Computed values

We ran LAK on r2SCAN geometries on an O atom (bonded to 1 Ga and 2 Zn; 3.49 Å from the defect) at an O vacancy (charge 0; the missing O was bonded to 1 Ga and 2 Zn; nearest metals Ga at 1.4 Å, Zn at 1.8 Å, Ga at 2.9 Å, Zn at 3.1 Å and Ga at 3.8 Å) in low-density amorphous structure of InGaZnO4 at 5.53 grams per cubic centimetre (remark: such values missed their lab check; a learned potential made the glass) and found that its C_Q (e²qQ/h) of ¹⁷O is -5.06 MHz.